First-principles data

According to r2SCAN, CuPdHf4 in Cmmm, orthorhombic has an a-axis length of 4.497 Å, a b of 11.28 Å and a c lattice constant of 4.489 Å.
According to r2SCAN, I substituting for S in Cu2ZnSnS4 in I-4 (12.5% I) has an a-axis length of 5.519 Å, a c lattice constant of 11.07 Å, a mean distance between the dopant and its 4 nearest neighbours of 2.835 Å and a relative change in volume per atom of 6.265 %.
At the r2SCAN level, In_Al (site 3 of 5) in Al12Ga3Zn in P4/mmm, tetragonal (1 in 24) shows an a-axis length of 3.975 Å, a c lattice constant of 16.61 Å, a mean distance between the dopant and its 12 nearest neighbours of 2.917 Å and a relative change in volume per atom of 2.148 %.
At the r2SCAN+rVV10 level, InSb5Te9 in P3m1, trigonal shows an a-axis length of 4.282 Å and a c lattice constant of 30.71 Å.